First-principles data

optB86b-vdW predicts that Zn2SnGeBi4 (I-4) has a density of states within about 0.2 eV of the Fermi level of 0.126 states/eV per atom.

LDA gives tetragonal AlCuPd2 (#139) a density of states within about 0.2 eV of the Fermi level of 0.228 states/eV per atom and a mean Fermi velocity of 10.21 10⁵ m/s.

PBEsol gives tetragonal Sn4S5 (#87) (under biaxial strain of +2.4% in the (110) plane) a density of states within about 0.2 eV of the Fermi level of 0.438 states/eV per atom, an energy relative to the unstrained cell of 7.510 meV/atom and a mean in-plane stress, positive in tension of 2.022 GPa.

HISS predicts that HfTa2Ru3 (P4/mmm) (on the lattice of HfZr2Ru3) has a density of states within about 0.2 eV of the Fermi level of 0.829 states/eV per atom.

AM05 gives tetragonal Sn2C (#119) a density of states within about 0.2 eV of the Fermi level of 0.349 states/eV per atom.

rev-vdW-DF2 predicts that CaPtN (P4/mmm) has a density of states within about 0.2 eV of the Fermi level of 0.351 states/eV per atom and a mean Fermi velocity of 7.275 10⁵ m/s.

r2SCAN gives orthorhombic Au3MgB (#38) a density of states within about 0.2 eV of the Fermi level of 0.322 states/eV per atom, a Drude plasma energy (mean over directions) of 6.380 eV and a resistivity times mean free path, ρλ (mean over directions) of 11.87 10⁻¹⁶ Ω m².

PBEsol+SOC gives cubic ScGd3O (#221) (at 1.5 gigapascals) (remark: not the ground state) a density of states within about 0.2 eV of the Fermi level of 1.011 states/eV per atom, a largest spin moment on one atom of 6.812 μB and a largest orbital moment on one atom, in size of 0.053 μB.